First-principles data

At the MACE-MPA-0 (machine-learned potential) level, Sc3PtNi2 [P4/mmm, No. 123] shows a ΔEf of -0.75 eV per atom. At the PBEsol level, GeSb2Se2Te2 [R-3m, No. 166] shows a ΔEf of -0.02 eV per atom. At the HSE06 level, AgAlTiS4 [C2, No. 5] shows a ΔEf of -0.99 eV per atom. According to OFR2, Ti3C2N [Immm, No. 71] has a ΔEf of -1.39 eV per atom. According to optB86b-vdW, carbon ditelluride (CTe2) [R-3c, No. 167] (remark: doubtful: it includes the strain energy of another functional's geometry) has a ΔEf of 1.17 eV per atom. At the r2SCAN+D3(BJ) level, Cu2VSeS3 [Cm] shows a ΔEf of -0.58 eV per atom. According to r²SCAN, V7Ge [Pm-3, No. 200] has a ΔEf of -0.21 eV per atom. At the PBEsol level, Ti2Pd7 [C2/m, No. 12] shows a ΔEf of -0.32 eV per atom. According to TM, CaIr2In9 [P6/mmm, No. 191] (remark: doubtful: it includes the strain energy of another functional's geometry) has a ΔEf of -0.20 eV per atom. According to MACE-MPA-0 (machine-learned potential), Ta2CoAl3 [P63/mmc, No. 194] has a ΔEf of -0.43 eV per atom. At the r²SCAN level, Au3Ni4 [C2/m, No. 12] shows a ΔEf of 0.12 eV per atom. According to HSE06, Ni3AlAg2Cu9 [Cm] (remark: doubtful: it includes the strain energy of another functional's geometry) has a ΔEf of 0.04 eV per atom. When CdFe2O4 (Fd-3m) is measured, the formation enthalpy is -1.584 eV/atom. According to PBEsol, cadmium ferrite (CdFe2O4) [Imma, No. 74] has a ΔEf of -1.15 eV per atom. According to MACE-MPA-0 (machine-learned potential), Sc2GeTe [P3m1, No. 156] (P3m1 ordering, 38% unlike pairs) has a ΔEf of -0.94 eV per atom. According to rev-vdW-DF2, PdSnSe3 [C2/m, No. 12] has a ΔEf of -0.28 eV per atom. At the r²SCAN level, Pb3Mg3SSe5 [P3m1] shows a ΔEf of -1.03 eV per atom. According to rVV10, ordered Ta0.5Nb0.5Te2 [R3m, No. 160] has a ΔEf of -0.30 eV per atom. At the PBEsol level, Cu6MnO8 [Fm-3m, No. 225] shows a ΔEf of -0.74 eV per atom. According to LAK, SnZnSSe [P2/m, No. 10] (remark: doubtful: it includes the strain energy of another functional's geometry) has a ΔEf of -0.38 eV per atom. According to PBEsol, AuSnSb [F-43m, No. 216] has a ΔEf of -0.07 eV per atom. According to PBEsol, Mg2Cd2ZnS5 [P1] (P1 order with 55% unlike pairs) has a ΔEf of -0.97 eV per atom. At the PBEsol level, Ti3VMoC5 [Cm, No. 8] shows a ΔEf of -0.70 eV per atom. At the LDA level, AgCd2InSe4 [I-42m, No. 121] shows a ΔEf of -0.44 eV per atom. According to PBEsol, Sc9In2GaN3 [P-3m1, No. 164] has a ΔEf of -1.24 eV per atom.